First-principles data

Compound & Symmetry & Case & Method & Remark & Result \\
\hline
acid–base equilibrium [Ga(C$_{3}$H$_{4}$N$_{2}$)(H$_{2}$O)$_{5}$]³⁺ ⇌ H⁺ + [Ga(C$_{3}$H$_{4}$N$_{2}$)(OH)(H$_{2}$O)$_{4}$]²⁺ in aqueous medium & - & ligand, in any protonation state: pyrazole & PBE0-D3(BJ)/SMD//B3LYP-D4 with no outer waters and a literature proton hydration energy & the same calculation in ωB97M-V/SMD missed its lab check; the method's mean absolute error on like measurements is 4.1 log units & pK_a at 25 °C -1.9 \\
reaction 7 Al(CH3CH(CH2)CH3)3(g) + TiCl4(g) → Al3Ti(s) + 4 Al(CH3CH(CH2)CH3)2Cl(g) + 13 CH3C(CH2)CH3(g) + 13/2 H2(g) & - & - & r2SCAN+rVV10//rev-vdW-DF2 & this method missed its lab check, putting depositions too far uphill & reaction energy without zero-point or thermal corrections 8.50 eV; reaction free energy ΔG(T = 200 °C, p$_{i}$ = 1 bar for each gas) -4.39 eV; reaction free energy ΔG(T = 300 °C, p$_{i}$ = 1 bar for each gas) -6.69 eV; reaction free energy ΔG(T = 400 °C, p$_{i}$ = 1 bar for each gas) -9.00 eV \\
bare (110) face of RuAl & - & surface Ru atom (bonded to 6 Al and 4 Ru, and to C and Co of the adsorbate; 0.2 Å above the adsorbate-free surface's top heavy atom; one of 2 alike) beside reacted dicobalt hexacarbonyl tert-butylacetylene (split into C10H9Co2O4 (on Al and Ru), 2 × CO (on Ru) and H (on Ru)), adsorbate coverage of 1.00 per nm² & r2SCAN on r2SCAN+rVV10 geometries & other products may be lower & Bader charge on Ru in the ground state -1.37 e; Q$_{Bader}$ of Ru (final state, incl. core-hole charge) -1.34 e \\
O vacancy near the a-Al$_{2}$O$_{3}$/c-In$_{2}$O$_{3}$(001) (bixbyite) interface & - & 5.2 Å into the amorphous Al2O3 from interface 1, total charge 0, reaction: the O vacancy + H2 → 2 H on its cations & HISS & one path at one site in one model; not checked against measurements & forward activation energy 0.78 eV; reverse activation energy 2.44 eV; reaction energy -1.66 eV \\
non-crystalline In–Ga–Zn oxide with [In]:[Ga]:[Zn] = 4:2:3 & - & O atom (bonded to 2 In and 1 Ga; 3.85 Å from the defect) at an O vacancy (charge 0; the missing O was bonded to 1 In, 1 Ga and 2 Zn; nearest metals Ga at 1.7 Å, Zn at 1.9 Å, Zn at 2.0 Å, In at 2.9 Å and Ga at 3.2 Å) & LAK on r2SCAN geometries & such values missed their lab check; a learned potential made the glass & C_Q(¹⁷O) 6.19 MHz \\
gas-phase reaction MoO2Cl2(NH2Me) → MoO2Cl2 + MeNH2 & - & - & a collision-limit estimate on r2SCAN-D4//PBE0-D3(BJ) & not checked against measurements & log10 of the upper limit to the high-pressure-limit rate constant (s⁻¹) at 200 °C 9.3; log10 of the upper limit to the high-pressure-limit rate constant (s⁻¹) at 300 °C 10.9; log10 of the upper limit to the high-pressure-limit rate constant (s⁻¹) at 400 °C 12.0 \\
Ru(0001), with a quarter layer of O in hcp hollows (2×2) & - & surface Ru atom (bonded to O and 9 Ru, and to I of the adsorbate; 1.1 Å below the adsorbate-free surface's top heavy atom; one of 3 alike) beside intact adsorbed TiI4, coverage 0.99 per nm² & RPBE ΔSCF on r2SCAN+rVV10 geometries & its lab check passed, but had no case like this; partly dissociated, with a bond stretched by over 18%; at best metastable, as a reacted form is lower; a bond of the surface opens & Fermi-referenced Ru 3d5/2 XPS binding energy calibrated to a single measured peak 280.11 eV; ΔE$_{B}$(Ru 3d5/2) relative to the substrate line 0.12 eV \\
gas-phase dissociative electron attachment e⁻ + SiMe3Et → SiMe3⁻ + C2H5 & - & - & CCSD(T)//ωB97X-D3(BJ) & not checked against measurements & thermochemical onset at 0 K 2.86 eV \\
wurtzite InN & P63mc & interstitial F & DD-RSH-CAM & - & nearest-neighbour distance d$_{NN}$ of F (neighbour: N), charge +1 1.53 Å; nearest-neighbour distance d$_{NN}$ of F (neighbour: In), charge -1 2.20 Å \\
polar orthorhombic Hf$_{0.5}$Zr$_{0.5}$O$_{2}$ (space group 29) with cation-site Ca at 3.12% and compensating O vacancies on 1.56% of the O sublattice & - & (001)-oriented film at 0% biaxial strain, single Zr$_{16}$Hf$_{15}$CaO$_{63}$ special quasirandom structure & r2SCAN+rVV10 & not checked against measurements & lattice parameter a 5.253 Å; unit-cell edge b 5.045 Å; lattice parameter c 5.084 Å \\
polar Pca2₁ phase of HfO$_{2}$ with 6.25 cat.% Ce & - & film orientation (001), biaxial strain -3%, alloy model: one Hf$_{30}$Ce$_{2}$O$_{64}$ SQS, domain state: single, tensor axes: 1 = long axis, 3 = P direction from the fluorite reference & r²SCAN & not checked against measurements & piezoelectric modulus e$_{31}$ -0.73 C m⁻²; piezoelectric modulus e$_{32}$ -1.51 C m⁻²; piezoelectric modulus e$_{15}$ 0.05 C m⁻²; piezoelectric modulus e$_{24}$ 0.85 C m⁻² \\
m-hafnium(IV) oxide & - & Sr atom occupying a Hf lattice site, total magnetic moment 2 μB for q = +2 and 1 μB for q = +1, metastable configuration at q = +1 & HSE06 & from an extrapolated curve; such barriers missed their lab check, and real ones can be far lower & classical electron capture barrier at charge +2 from the configuration coordinate diagram 2.23 eV \\
amorphous InGaZnO4 of low density (5.24 g/cm³) & - & O atom (bonded to 1 In and 2 Ga; 3.71 Å from the defect) at interstitial H (charge +1; as a hydroxyl; nearest metals Zn at 2.5 Å, In at 2.7 Å, Ga at 3.2 Å, Ga at 3.4 Å and Zn at 3.5 Å) & r²SCAN & such values missed their lab check; a learned potential made the glass & C_Q(¹⁷O) 4.68 MHz; EFG asymmetry parameter η 0.35 \\
Si–Ge oxidation by H$_{2}$O$_{2}$(aq) in SiGe modeled as the Si(GeH$_{3}$)$_{2}$(OH)-GeH$_{3}$ cluster & - & reactants plus 3 explicit H2O, etchant conc. 1 M, multistep oxidative route & ωB97M-V/SMD//B3LYP-D4 & this method missed its lab check; ωB97M-V's barriers for Ge and SiGe are far above those from measured etch rates & in vacuo electronic energy contribution to the free energy of activation at 25 °C -13.0 kJ mol⁻¹; ΔΔG‡_solv (continuum model, 25 °C) 51.7 kJ mol⁻¹; zero-point component ΔE$_{ZPE}$ of the Gibbs activation energy at 25 °C -1.7 kJ mol⁻¹; ΔH$_{therm}$ contribution to ΔG‡(25 °C) 0.7 kJ mol⁻¹; entropic contribution (−TΔS‡) to the Gibbs free energy of activation at 25 °C 53.5 kJ mol⁻¹ \\
adsorbate-free Mo(110) & - & C atom (bonded to H and 2 C, and to 3 Mo of the surface) of intact adsorbed CoCp2, adsorbate coverage of 0.89 per nm² & r2SCAN on r2SCAN+rVV10 geometries & partly dissociated, with a bond stretched by over 18% & Bader charge on C in the ground state -0.47 e; Q$_{Bader}$ of C (final state, incl. core-hole charge) -1.24 e; Bader electrons gained by the adsorbate upon core-hole creation (overestimates the charge transfer) 0.83 \\
ABC-type thermal ALD of CoAl on Al/Co-terminated CoAl(110) (A = Co(Me-amd)2, B = AlI$_{3}$, C = H$_{2}$) & - & doses: 10 Pa for 2 s then 100 Pa for 10 s then 100 Pa for 10 s, with 5 s purges, Me-amd: N,N'-dimethylacetamidinate & a mean-field microkinetic model on rev-vdW-DF2 (worse than guessing on published processes) & this model missed its lab check; the model has no sink for the precursor's carbon, so any that stays limits growth; no growth of CoAl, with solid AlN favoured; that may be false, as this functional puts deposition too far uphill; not yet steady & net Al gain per ALD cycle at a substrate temperature of 100 °C 0.00 atoms/nm²; net Co gain per ALD cycle at a substrate temperature of 100 °C 0.029 atoms/nm² \\
(2×2)-O_fcc/Ir(111) at θ_O = 0.25 & - & C atom (bonded to O and S, and to Ir of the surface) of intact adsorbed COS, adsorbate coverage of 0.98 per nm² & r2SCAN+rVV10 & at best metastable, as a reacted form is lower & d(C–O) 1.19 Å; d(C–S) 1.77 Å; adsorbate–substrate bond distance d(C–Ir) 2.11 Å; height z (z = 0 at the top heavy atom of the adsorbate-free surface) 0.9 Å \\
LiRuIn$_{2}$ & Fm$\bar{3}$m & (001) single crystal, transport along [110], fully diffuse surface scattering (p = 0) & r2SCAN + a Boltzmann size-effect model & not checked against measurements; its bulk resistivity comes from a calculation that missed its lab check & resistivity at 295 K for a film thickness of 5 nm 22.2 micro-ohm cm; resistivity at 295 K for a film thickness of 10 nm 16.9 micro-ohm cm; resistivity at 295 K for a film thickness of 20 nm 14.0 micro-ohm cm \\
reaction Si3H8* + I* → SiH3SiH2SiH2* + HI* on Si-terminated ZrSi2(021) (axes c < a < b) & - & - & optB88-vdW//rev-vdW-DF2 & the same calculation in rev-vdW-DF2 missed its lab check; a pose with a barely broken bond is lower; the barrier may be too low, as DFT didn't follow the whole path & activation energy E$_{a}$ (reference: reactants adsorbed separately) 1.54 eV \\
Si$_{0.5}$Ge$_{0.5}$(100) 2×1 with a single F bonded to each dimer atom & - & etch step (*Ge)2(*GeF)SiF + F2(g) → (*Ge)2SiF2 + *GeF2 (F2 breaking the Si-Ge dimer bond), bonded neighbors of one Si in the initial state: F (1.59 Å), Ge (2.38 Å), Ge (2.39 Å), Ge (2.46 Å), lateral cell area 1.22 nm² & r2SCAN+rVV10 & not checked against measurements; one random arrangement of the alloy & reaction energy relative to the separated reactants -7.71 eV \\
Na_i in amorphous Ta$_{3}$N$_{5}$ & - & electron chemical potential at midgap & DD-PBE0 on r2SCAN geometries & not checked against measurements; a learned potential made the glass & lowest-energy charge state 1 e \\
beta-trisilicon tetranitride & - & Tc atom occupying a Si lattice site, charge -1, atom: Si with 4 N at 1.66 to 1.76 Å, 3.0 Å from the defect & PBEsol ΔSCF on r2SCAN geometries & such values missed their lab check; the frozen core may make Si's shifts 10 to 20% too large & ΔBE(Si 2p) vs. defect-free bulk -0.99 eV \\
gas-phase ion-pair formation e⁻ + Se(NMe2)2 → Se(NMe2)⁺ + NMe2⁻ + e⁻ & - & - & PBE0-D3(BJ)//ωB97X-D3(BJ) & not checked against measurements & thermochemical onset at 0 K 9.10 eV \\
Ta5 on S-deficient monolayer MoS$_{2}$ (freestanding, one S vacancy per 16 top S sites) & - & putative global minimum, unreacted with the surface & rev-vdW-DF2 & the same calculation in r2SCAN+rVV10 missed its lab check; each separated part has a vacancy of its own; rests on an intact structure that is metastable against reacting with the surface & average adatom–adatom binding energy per atom of the cluster, isolated-adatom reference (positive = attractive) -0.15 eV; E$_{detach}$ (one atom to an isolated adatom) 0.00 eV; fragmentation energy into adsorbed clusters of 3 and 2 atoms 1.09 eV \\
electron-impact ion-pair formation from gas-phase InCl(NH$_{2}$)$_{2}$ giving In(NH$_{2}$)$_{2}$⁺ and Cl⁻ & - & - & B2GP-PLYP-D3(BJ)//ωB97X-D3(BJ) & not checked against measurements & thermochemical onset at 0 K 7.15 eV \\
polar orthorhombic (Pca21) ZrO2 with Y on 3.12% of the cation sites and Nb on 3.12% of the cation sites & - & stress-free, one quasi-random Zr30YNbO64 cell & r2SCAN+rVV10 & - & crystallographic density 6.021 g/cm^3; effective polar-mode frequency 303 cm-1 \\
gas-phase ion-pair formation e⁻ + Ge(O)Me → GeO⁻ + CH3⁺ + e⁻ & - & - & r2SCAN-D4//ωB97X-D3(BJ) & not checked against measurements & thermochemical onset at 0 K 10.38 eV \\
otherwise clean Si(001)-2×1 & - & reaction SiH2Cl* → SiHCl* + H* (decomposition of an adsorbed fragment; the group's H moves to a surface Si atom that is bonded to its site, and its Si atom bonds to a surface Si atom that is bonded to its site) at neighbouring atoms of two dimers in one row (Si-SiH2Cl and Si-Cl), 2.36 nm² cell & transition-state theory on HSE06-D3(BJ)//r2SCAN+rVV10 & r2SCAN+rVV10 missed its lab check on barriers; a bare dimer is flat rather than buckled in some state & log10 of the rate constant in s⁻¹ at 400 °C 7.7; log10 of the rate constant in s⁻¹ at 600 °C 8.8; log10 of the rate constant in s⁻¹ at 800 °C 9.5; log10 of the rate constant in s⁻¹ at 1000 °C 10.0 \\
gaseous CF3SO3 & - & - & ωB97M-V//ωB97X-D3(BJ) & not checked against measurements & AIE (cation rearranges) 8.43 eV \\
non-crystalline In–Ga–Zn oxide with [In]:[Ga]:[Zn] = 1:1:4 & - & Ga atom (bonded to 4 O; 3.73 Å from the defect) at an O vacancy (charge +2; the missing O was bonded to 1 In, 1 Ga and 2 Zn; nearest metals Ga at 2.0 Å, Zn at 2.1 Å, Zn at 2.6 Å, In at 2.7 Å and Zn at 3.2 Å) & r²SCAN & not checked against measurements; a learned potential made the glass; includes a lasting rearrangement of the glass; without the cell's charged background, about 0.2 eV higher per unit of positive charge; with the core hole its sign may differ & initial-state Ga 1s core-level shift (CLS) from the mean Ga binding energy in the defect-free film 0.37 eV; initial-state Ga 1s core-level shift (CLS) from the same atom's binding energy in the pristine structure -0.03 eV \\
O interstitial in an amorphous Ga-Zn mixed oxide (Ga:Zn = 2:1 by moles of metal) & - & peroxo site, q = 0 geometry: d(O–Ga) = 1.89 Å, d(O–Zn) = 2.22 Å, d(O′–Ga) = 1.86 Å, d(O′–Zn) = 2.05 Å & r²SCAN & a learned potential made the glass; not checked against measurements, and a related check on crystals missed; one site in one model & transition level ε(0/-2) measured from the VBM 0.64 eV \\
gas-phase reaction Pb(NEtMe)2 → PbH(NEtMe) + MeN=CHMe & - & - & ωB97M(2)//PBE0-D3(BJ) & not checked against measurements & ΔH_298K for the reaction 91.6 kJ mol⁻¹ \\